Simulation summary

compound; symmetry; case; functional; remark; result
surface step SiH₄* + Cl* → SiH₃* + HCl* on the Si-terminated CoSi₂(111) surface carrying 9.9 preadsorbed Cl per nm²; -; simulation cell of 1.12 nm² in the surface plane; RPBE//rev-vdW-DF2; "the layer has a lower arrangement that the search missed; the barrier may be too high, as the path starts above the reactants' lowest state; the surface itself rearranges; the layer rearranges into a higher form than its reference, and a lower one may exist; may include a further rebuilding of the surface; the clean surface's value is doubtful"; difference in gas-referenced transition-state energy between the covered and clean surfaces (covered − clean) 3.87 eV
Si at the coherent Cu(111)–2 ML h-BN interface; -; areal solute density 1/0.66 nm⁻², commensurate 1:1 surface cells, θ = 0°, ε(BN) = 0.7%, 0.7%; r2SCAN+rVV10; "not checked against measurements; an idealized interface, with no sites tried inside the BN; includes a transfer of charge that parted faces wouldn't have"; fracture-surface segregation energy of a solute from a substitutional site in bulk Cu to the BN fracture surface, negative if bound 4.45 eV
reaction HI* → H* + I* on Ru(0001) precovered with 1.3 dmpd per nm²; -; 1.59 nm² cell, dmpd: 2,4-dimethylpentadienyl; harmonic transition-state theory on r2SCAN+rVV10//rev-vdW-DF2; "the same calculation in rev-vdW-DF2 missed its lab check on clean surfaces' barriers; any barrier to entering the layer is left out; the saddle is mainly another motion than the bond's breaking"; log₁₀ of the reaction probability per gas-surface collision at 300 °C, without blocking by the layer 0.0
glassy As₂Se₃; -; one triplet O2 molecule, most stable site in a single supercell, center 2.86 Å from the nearest unperturbed host atom, shortest guest–host distance d(O–Se) = 3.15 Å; r2SCAN+rVV10; "not checked against measurements; a learned potential made the glass; the search can miss sites where the gas takes an electron or reacts"; "solution energy E_sol (gas-phase reference, negative = bound) -0.18 eV; solution-energy zero-point correction ΔE_ZPE 0.02 eV"
(0001) face of bare cobalt; -; ordered monolayer of the carboxylic acid C11H5F17O2 (R-COOH → RCOO* + ½ H2, R = 1H,1H,2H,2H-perfluorodecyl); rev-vdW-DF2; this kind of calculation missed its lab check; grafting density giving the lowest per-molecule energy (of 2.72, 3.17 and 3.81) 3.81 molecules/nm²
the reaction Ru(tmm)(CO)* → Ru(tmm)* + CO* on Al/Ru-terminated RuAl(110); -; tmm: trimethylenemethane; harmonic transition-state theory on r2SCAN+rVV10//rev-vdW-DF2; "the same calculation in rev-vdW-DF2 missed its lab check on barriers; the slab's lower magnetic state isn't used"; "log10 of the forward rate coefficient in s⁻¹ at 200 °C 10.4; log10 of the forward rate coefficient in s⁻¹ at 300 °C 10.8; log10 of the forward rate coefficient in s⁻¹ at 400 °C 11.0; 300 °C reverse rate constant per site at unit coverages, log10(k/s⁻¹) 8.6"
amorphous In-Ga-Zn-O (In:Ga:Zn = 1:1:4); -; "O atom (neighbours Ga at 1.82 Å (which has 4 O), Zn at 1.90 Å (3 O), Zn at 1.95 Å (4 O); 3.13 Å from the defect) at an O vacancy (charge 0; the missing O was bonded to 3 Zn; nearest metals Zn at 1.6 Å, Zn at 1.7 Å, Zn at 2.1 Å, Zn at 3.0 Å and Zn at 3.0 Å)"; r2SCAN with a full core hole; "such values missed their lab check; a learned potential made the glass"; "oxygen K-edge absorption threshold shift ΔE relative to the same atom in the absence of the defect -0.33 eV; centre-of-gravity shift of the O K-edge absorption spectrum with respect to the same atom in the defect-free cell 0.20 eV"
cleavage of the Sn–O bond by H₃PO₄ in water for the Sn(OH)₃-OSn(OH)₃ cluster model of SnO₂; -; no added explicit water, 1 mol L⁻¹ etchant, pathway initiated by coordination of the incoming group at the metal; LC-ωPBE-D3(BJ)/SMD//B3LYP-D4; "this method missed its lab check; includes the metal's uptake of water; the metal may hold too few waters; forms with a further bridge, which can be much lower, were left out"; "G(reactant complex) − G(separated reactants) at 25 °C -15.3 kJ mol⁻¹; relative Gibbs energy of TS1 (Sn-O bond forming and H transfer, 25 °C, separated reactants taken as zero) -11.9 kJ mol⁻¹; relative Gibbs energy of intermediate 1 (bond intact, new group other than H2O on the metal center, 25 °C, separated reactants = 0) -55.6 kJ mol⁻¹; Gibbs free energy of TS2 (Sn–O bond formation with H transfer) relative to the separated reactants at 25 °C -7.9 kJ mol⁻¹; relative Gibbs energy ΔG of INT2 (bond uncleaved, incoming non-water group bound to the metal, 25 °C, separated reactants as zero) -46.2 kJ mol⁻¹; ΔG(separated reactants → Sn-O cleavage TS3) at 25 °C -31.5 kJ mol⁻¹"
monoclinic HfO2; P21/c; Sr on Hf's site next to interstitial Cu, charge 0, spin 1/2, about C1 symmetry, nucleus: Hf with 7 O at 2.04 to 2.24 Å and 1 Cu at 2.55 Å, 2.55 Å from the atom with the most spin; DD-PBE0 on HSE06 geometries; -; spin-up minus spin-down electron count in the atom's Voronoi cell -0.006 electrons
AlN(10-10), with one F on each top Al and one H on each top N; -; "surface Al atom (bonded to 3 N, and to Cl of the adsorbate; 1.5 Å below the adsorbate-free surface's top heavy atom) beside reacted BCl3 (split into BCl2F (with F from the slab, with no bond to the surface) and Cl (on Al)), adsorbed at an areal density of 1.08/nm²"; r2SCAN+rVV10; other products may be lower; "bonded Al–N distance 1.89 Å; interatomic distance of the Al-Cl bond (substrate to adsorbate) 2.12 Å"
one Ag adatom on the Cu(111) surface biaxially compressed by 1.5%; -; -; r2SCAN+rVV10; not checked against measurements; minimum activation energy for surface diffusion by hopping 0.036 eV
CH₃OH(ads) → CH₃O(ads) + H(ads) on Mo(321) at a C₆H₆ precoverage of 1.2 nm⁻²; -; simulation cell of 1.67 nm² in the surface plane; optB88-vdW//rev-vdW-DF2; "the same calculation in rev-vdW-DF2 missed its lab check on clean surfaces' barriers; any barrier to entering the layer is left out"; apparent activation energy relative to the gas-phase reactant -0.67 eV
molybdenum disilicide; -; step edge parallel to [11̄1] between (110) terraces, C11b structure, unreconstructed, one layer high; LDA on rescaled PBEsol geometries; the same calculation in r2SCAN+rVV10 missed its lab check; E_step per unit length (extrapolated to L → ∞ from terrace widths L = 5.9–13.7 Å) 124.0 meV/Å
alpha-quartz silica; -; phosphorus-for-silicon substitution neighboring a gallium-for-silicon substitution, charge +1, spin 1/2, about C1 symmetry, nucleus: Si with 4 O at 1.60 to 1.64 Å, 3.87 Å from the atom with the most spin; HSE; HSE06, which gave the structure, may spread the hole too far; "spin-up minus spin-down electron count in the atom's Voronoi cell 0.000 electrons; d contribution to the site's PAW-sphere spin magnetisation 0.001 electrons"
a 5-atom In cluster on Pt(111); -; unreacted with the surface; GGA-PBEsol; "the same calculation in r2SCAN+rVV10 missed its lab check; a larger cell may hold a lower, longer shape; the heaped form may be barely stable, or a saddle"; heaped or upright form energy, taken relative to the flat-lying form 1.18 eV
amorphous In-Zn oxide (In:Zn = 1:3); -; O atom (bonded to 1 In and 3 Zn at 1.97 to 2.09 Å), defect-free, quenched sample 7; r2SCAN with semicore states; "such values missed their lab check; a learned potential made the glass"; NQCC C_Q for ¹⁷O 3.52 MHz